First-principles data

Q: What does r2SCAN+U give for the beryllium chromium protactinium oxide BeCr2PaO6 [P1]?
A: The distance to the next valence band of its spin is 0.97 eV.

Task: estimate the r2SCAN+U result for Tl2Mn(SeO4)2·6H2O [P21/c].
Answer: distance to the next valence band of its spin 0.00 eV and distance to the valence top of the other spin 1.30 eV

Task: estimate the r2SCAN result for the sodium rhodium neptunium sulfide Na3Rh2NpS6 [C2/m].
Answer: distance to the next valence band of its spin 0.35 eV

Task: estimate the r2SCAN result for the potassium protactinium osmium oxide K2PaOsO6 [Fm-3m].
Answer: distance to the next valence band of its spin 0.47 eV

Q: What does r2SCAN+U give for KNa2BaFeTi3Si4O18 [P1]?
A: The distance to the next valence band of its spin is 0.21 eV.

Q: What does r2SCAN+U give for ZnNiPuO6 [C2/c]?
A: The distance to the next valence band of its spin is 0.00 eV.

Q: What does r2SCAN+rVV10 give for Tl2Ag2PuTe4 [C2/m]?
A: The distance to the next valence band of its spin is 0.03 eV.

Task: estimate the r2SCAN result for Li4ZnReO6 [C2].
Answer: distance to the next valence band of its spin 1.82 eV

Q: What does r2SCAN give for Ca2V2O7(O2) [C2/c]?
A: The distance to the next valence band of its spin is 0.01 eV.

Q: What does r2SCAN+U give for In2AlVO6 [R3]?
A: The distance to the next valence band of its spin is 0.06 eV.

Q: What does r2SCAN+U give for PbCdCoO4 [Imma]?
A: The distance to the next valence band of its spin is 0.00 eV.

Task: estimate the r2SCAN+U+rVV10 result for the thallium manganese gold chloride TlMnAuCl6 [C2].
Answer: distance to the next valence band of its spin 0.08 eV

Task: estimate the r2SCAN+rVV10 result for the cesium manganese arsenide CsMnAs [P4/nmm].
Answer: distance to the next valence band of its spin 0.00 eV

Q: What does r2SCAN+U give for Na5CoO4 [Pbca]?
A: The distance to the next valence band of its spin is 0.00 eV.

Q: What does r2SCAN give for RuSbO4 [P2_1/c]?
A: The distance to the next valence band of its spin is 0.00 eV.

Q: What does r2SCAN+rVV10 give for (NH4)2ReI6 [P4/mnc]?
A: The distance to the next valence band of its spin is 0.15 eV.

Task: estimate the r2SCAN result for the lithium manganese uranium sulfide Li3Mn2US6 [C2/m].
Answer: distance to the next valence band of its spin 0.13 eV

Q: What does r2SCAN+U give for the cobalt vanadium oxide Co2V2O7 [P2_1/c]?
A: The distance to the next valence band of its spin is 0.00 eV.

Task: estimate the r2SCAN result for the rubidium lanthanum iridium oxide Rb2La2IrO7 [R-3c].
Answer: distance to the next valence band of its spin 0.00 eV

Q: What does r2SCAN+U give for the radium strontium manganese oxide RaSrMn2O6 [P6_3/mmc]?
A: The distance to the next valence band of its spin is 0.05 eV.

Q: What does r2SCAN+U+rVV10 give for the lithium manganese iodide Li2MnI4 [I-42m]?
A: The distance to the next valence band of its spin is 0.12 eV.

Q: What does r2SCAN+rVV10 give for the potassium silver plutonium sulfide KAgPuS3 [P2_1/m]?
A: The distance to the next valence band of its spin is 0.11 eV.

Task: estimate the r2SCAN+U+rVV10 result for TlMnSbCl6 [P312].
Answer: distance to the next valence band of its spin 0.15 eV

Task: estimate the r2SCAN result for the sodium silver copper fluoride NaAgCuF6 [P4_2nm].
Answer: distance to the next valence band of its spin 0.26 eV

Task: estimate the r2SCAN result for CaAg(CO3)2 [C2/c].
Answer: distance to the next valence band of its spin 0.10 eV

Q: What does r2SCAN give for CuCdF5 [P-1]?
A: The distance to the next valence band of its spin is 0.22 eV.

Q: What does r2SCAN+U give for Ba2PmMoO6 [C2/m]?
A: The distance to the next valence band of its spin is 1.66 eV.

Q: What does r2SCAN give for ordered Rb1.5K0.5OsO4 [P-3m1]?
A: The distance to the next valence band of its spin is 0.00 eV.

Q: What does r2SCAN+rVV10 give for C18H6Mn3O12 [P2_1/c]?
A: The distance to the next valence band of its spin is 0.00 eV and the distance to the valence top of the other spin is 0.68 eV.

Q: What does r2SCAN+U give for MnAs3O9 [C222_1]?
A: The distance to the next valence band of its spin is 0.00 eV.

Q: What does r2SCAN+U give for the thallium iron fluoride Tl3FeF6 [P2_1/c]?
A: The distance to the next valence band of its spin is 0.00 eV.

Q: What does r2SCAN give for Cs2Pa3PuO12 [R-3m]?
A: The distance to the next valence band of its spin is 0.00 eV.